formula & symmetry & system & functional & remark & result \\
\hline
triclinic bismuth niobate & - & point defect Ir$_\text{Nb}$ (site 1 of 2), 1/4 substitution & r2SCAN meta-GGA & - & net μ$_{spin}$ per cell 2 μ_B; largest atomic spin magnetic moment 0.800 μ_B \\
TiHf$_{2}$Pb$_{3}$O$_{9}$ & P3m1, no. 156 & point defect Nb$_\text{Hf}$ (site 1 of 2), 1/4 substitution & LDA+U & doubtful: the moment doesn't fit the electron count, so bands are partly filled on this k-mesh & net μ$_{spin}$ per cell 0.509 μ_B; largest atomic spin magnetic moment 0.274 μ_B \\
CdKFCl$_{2}$ & P2$_{1}$/m, no. 11 & point defect H$_\text{i}^{0}$, 30-atom simulation cell & TASK & - & net μ$_{spin}$ per cell 1 μ_B; largest atomic spin magnetic moment 0.348 μ_B \\
thortveitite-type scandium pyrogermanate & - & point defect Cd$_\text{Sc}$, 1/6 substitution & r2SCAN+D3(BJ)-ATM & - & net μ$_{spin}$ per cell 1 μ_B; largest atomic spin magnetic moment 0.155 μ_B \\
NbTlOF$_{4}$ & C2, no. 5 & point defect Zr$_\text{Nb}$, 1/4 substitution & AM05 & doubtful & net μ$_{spin}$ per cell 0.167 μ_B; largest atomic spin magnetic moment 0.075 μ_B \\
VMn3Te8 & - & neutral V-on-Te antisite (next to 3 Mn) in a sheet, 36-atom cell & DFT (PBEsol) & doubtful: the moment doesn't fit the electron count, so bands are partly filled on this k-mesh & net μ$_{spin}$ per cell 24.81 μ_B; largest atomic spin magnetic moment 2.771 μ_B \\
CuNiWTi & P4mm, no. 99 & point defect Fe$_\text{Cu}$, 1/8 substitution & DFT (PBEsol) & doubtful & net μ$_{spin}$ per cell 0.000 μ_B \\
ordered In$_{0.25}$Ga$_{0.75}$P$_{0.5}$As$_{0.5}$ & Pmm2, no. 25 & point defect Va$_\text{P}^{0}$ (next to 2 Ga and 2 In), 32-atom simulation cell & r2SCAN meta-GGA & doubtful: two programs disagree under PBEsol & net μ$_{spin}$ per cell 0.923 μ_B \\
2H delafossite silver aluminate & - & point defect Ru$_\text{Ag}$, 1/8 substitution & DFT (PBEsol) & - & net μ$_{spin}$ per cell 2.934 μ_B; largest atomic spin magnetic moment 2.128 μ_B \\
NaGeSb & P6$_{3}$mc, no. 186 & point defect Sn$_\text{Sb}$, 1/8 substitution & HSE06 hybrid DFT & doubtful & net μ$_{spin}$ per cell 0.500 μ_B; largest atomic spin magnetic moment 0.051 μ_B \\
Al$_{4}$Ga$_{2}$AsSb$_{5}$ & Pmm2, no. 25 & point defect Ge$_\text{Ga}$, 1/8 substitution & r2SCAN meta-GGA & doubtful & net μ$_{spin}$ per cell 0.250 μ_B; largest atomic spin magnetic moment 0.032 μ_B \\
ordered In$_{0.6}$Ga$_{0.4}$P & C2, no. 5 & point defect Va$_\text{In}^{0}$ (site 2 of 2), 30-atom simulation cell & r2SCAN meta-GGA & doubtful: the moment doesn't fit the electron count, so bands are partly filled on this k-mesh & net μ$_{spin}$ per cell 2.884 μ_B; largest atomic spin magnetic moment 0.422 μ_B \\
VTiCl$_{6}$ & C2/m, no. 12 & point defect Ni$_\text{V}$, 1/4 substitution & r2SCAN+rVV10 & - & net μ$_{spin}$ per cell 1 μ_B; largest atomic spin magnetic moment 2.236 μ_B \\
Sr3ScCrO6 & R-3c & P substituting for O, 1 in 24 & r2SCAN meta-GGA & not the ground state & net μ$_{spin}$ per cell 11 μ_B; largest atomic spin magnetic moment 2.476 μ_B \\
PuKCO$_{5}$ & P6$_{3}$/mmc, no. 194 & point defect Va$_\text{K}^{0}$, 48-atom simulation cell & r2SCAN meta-GGA & - & net μ$_{spin}$ per cell 17 μ_B; largest atomic spin magnetic moment 3.117 μ_B \\
Ba2ZrTiO6 & P4mm & Bi substituting for Zr, 1 in 4 & r2SCAN+D3(BJ) & doubtful & net μ$_{spin}$ per cell 1 μ_B \\